Computed values

compound; case; method; remark; result
amorphous SiO2 with 4.1 OH/nm²; N,N-dimethylaniline adsorbed, slab cell with a surface area of 1.45 nm²; transition-state theory on HSE06-D3(BJ)//r2SCAN+rVV10; "not checked against measurements; one patch of a glass that a learned potential made; the slab has a lower form"; "Arrhenius activation energy of molecular desorption (250 °C) 1.07 eV; log10 of the rate constant of molecular desorption in s⁻¹ (150 °C) 4.8; log10 of the rate constant of molecular desorption in s⁻¹ (250 °C) 7.3; log10 of the rate constant of molecular desorption in s⁻¹ (350 °C) 8.9; log10 of the rate constant of molecular desorption in s⁻¹ (450 °C) 10.1"
NH2/NH-terminated amorphous Si3N4 (4.3 NH2/nm², 4.3 NH/nm²); "bis(cyclopentadienyl)ruthenium adsorbed on a full inhibitor layer of acetic acid (bound by AcOH + NH2* → C2H3O2* + NH3; 4.3 per nm²), less one molecule per cell,, slab cell with a surface area of 1.16 nm²"; transition-state theory on rev-vdW-DF2//r2SCAN+rVV10; "not checked against measurements; one patch of a glass that a learned potential made; the slab has a lower form; with estimated vibrations"; "Arrhenius activation energy of molecular desorption (250 °C) 0.57 eV; log10 of the rate constant of molecular desorption in s⁻¹ (150 °C) 9.5; log10 of the rate constant of molecular desorption in s⁻¹ (250 °C) 10.8; log10 of the rate constant of molecular desorption in s⁻¹ (350 °C) 11.7"
bare W(110); "MoCl5 adsorbed on a full inhibitor layer of acetic acid (bound by AcOH → C2H3O2* + ½ H2; 7.4 per nm²), less one molecule per cell,, 1.48 nm² cell"; transition-state theory on rev-vdW-DF2//r2SCAN+rVV10; "not checked against measurements; each molecule is taken to wait as the bound ion; the adsorbed precursor is ionized, so this holds only at about one per cell; with estimated vibrations"; "Arrhenius activation energy of molecular desorption (400 °C) 1.52 eV; log10 of the rate constant of molecular desorption in s⁻¹ (250 °C) 2.1; log10 of the rate constant of molecular desorption in s⁻¹ (400 °C) 5.4; log10 of the rate constant of molecular desorption in s⁻¹ (550 °C) 7.5"
clean Ru(0001) surface; "bis(ethylcyclopentadienyl)ruthenium adsorbed on a full inhibitor layer of hexafluoroacetylacetone (enol) (bound by Hhfac → C5HO2F6* + ½ H2; 2.5 per nm²), less one molecule per cell,, slab cell with a surface area of 1.57 nm²"; transition-state theory on rev-vdW-DF2//r2SCAN+rVV10; "not checked against measurements; with estimated vibrations"; "Arrhenius activation energy of molecular desorption (250 °C) 1.22 eV; log10 of the rate constant of molecular desorption in s⁻¹ (150 °C) 3.9; log10 of the rate constant of molecular desorption in s⁻¹ (250 °C) 6.8; log10 of the rate constant of molecular desorption in s⁻¹ (350 °C) 8.6"